First-principles data

With DFT-PBEsol, we obtain for Fe4PtNi in P6/mmm, no. 191 a volume of 11 Å³/atom. With DFT-PBEsol, we obtain for Zr2CoNiGe2 in Pmc2_1, no. 26 (m/n superlattice, m = 1, n = 1) a volume of 15 Å³/atom. With vdW-DF-cx, we obtain for Rb2AgCuTe2 in P-6m2 a volume of 32 Å³/atom. With DFT-PBEsol, we obtain for HfWSi in Pnma, no. 62 a volume of 16 Å³/atom.